formula, space group, system, theory, result
LiIr4Al3, Im-3m, -, DFT (r2SCAN), volume 13.0 Å³ per atom
Sc8As3Se5, I4/mmm, face: (1 1 0), DFT (r2SCAN), surface energy of the lowest termination of (110) 0.54 J/m²; work function of the lowest termination of (110) 3.11 eV